crystal	symmetry	system	theory	remark	result
Cs2NbCl4I2	I4/mmm	neutral Nb vacancy, 36-atom cell	r2SCAN-L	-	density of states within about 0.4 eV of the Fermi level 0.664 states/eV per atom
Ba2NiSbO6	Fm-3m	Sn substituting for Sb, 1 in 4	DFT (LDA)	-	density of states within about 0.4 eV of the Fermi level 0.585 states/eV per atom
ordered GaAs0.375Sb0.625	Pm	neutral Sb vacancy (site 1 of 5), supercell of 32 atoms	DFT (LDA)	doubtful: a label or description may not fit the structure that was computed	density of states within about 0.4 eV of the Fermi level 0.230 states/eV per atom
ZrTaSn2S8	P2/m	Sb substituting for Sn (site 2 of 2), 1 in 4	HSE06+D3(BJ)	-	density of states within about 0.4 eV of the Fermi level 0.237 states/eV per atom
InCu2SeS2	Cc	Te incorporated on the Se sublattice, on 1 of 6 sublattice sites	DFT (r2SCAN)	-	density of states within about 0.4 eV of the Fermi level 0.466 states/eV per atom
Ba2Ir2AlIn7	P2/m	-	DFT (r2SCAN)	-	density of states within about 0.4 eV of the Fermi level 0.316 states/eV per atom; energy of mixing from BaIrIn4 and BaIrAl4 in the Pmma structure -34.32 meV/atom
AuPd2Sc5	I4/mcm	Hf incorporated on the Sc sublattice (12-fold site), on 1 of 20 sublattice sites	r2SCAN-L	-	density of states within about 0.4 eV of the Fermi level 1.146 states/eV per atom
V3CrSe8	R-3m	-	hybrid DFT (HSE06)	doubtful: the cells may be in different spin or electronic states, so their differences needn't come from the stated change	density of states within about 0.4 eV of the Fermi level 0.299 states/eV per atom; spin polarisation near the Fermi level 65.84 %; largest spin moment on one atom 3.010 μB
Al12Sr	C2/m	Zn incorporated on the Al sublattice (site 3 of 3), on 1 of 24 sublattice sites	BEEF-vdW	-	density of states within about 0.4 eV of the Fermi level 0.415 states/eV per atom
Al5CoTaTi3	P4mm	neutral Al on the Ti site (site 2 of 3), supercell of 40 atoms	DFT (r2SCAN)	-	density of states within about 0.4 eV of the Fermi level 0.612 states/eV per atom
HfPd9Zn2	P4/mmm	In substituting for Pd (site 2 of 4), 1 in 36	HSE12s	-	density of states within about 0.4 eV of the Fermi level 0.467 states/eV per atom
C49 HfGe2	-	neutral Ge vacancy (8-fold site), supercell of 30 atoms	rev-vdW-DF2	-	density of states within about 0.4 eV of the Fermi level 0.278 states/eV per atom